tetradymite-type Hf2PTe2 / r2SCAN+rVV10 / bulk modulus B0: 45 GPa
BiInTeO6 (space group P312) / r2SCAN / bulk modulus B0: 138 GPa
ordered TiSn0.25Si0.75 (space group P21/m) / r2SCAN / bulk modulus B0: 136 GPa
SrMg4Ge2 (space group P42/mnm) / r2SCAN / bulk modulus B0: 49 GPa